Simulation summary

NaNbO2 in P63/mmc, at 300 K; r2SCAN; lattice thermal conductivity κ_L in the a direction 42 W/m·K; lattice thermal conductivity along the b axis 42 W/m·K; lattice thermal conductivity κ_l in the c direction 8.7 W/m·K
monoclinic SnRbCsTeS2 in C2/m, #12; r²SCAN+rVV10; phonon free energy F_ph(50 K) 21 meV per atom; phonon free energy F_ph(100 K) 12 meV per atom; phonon free energy F_ph(200 K) -19 meV per atom; phonon free energy F_ph(298 K) -62 meV per atom; phonon free energy F_ph(600 K) -236 meV per atom; phonon free energy F_ph(1000 K) -527 meV per atom